{"compound": "Pt2Ni3", "space_group": "R-3m", "method": "r²SCAN", "lowest zone-center optical phonon frequency (negative if imaginary) [cm^-1]": 57.35}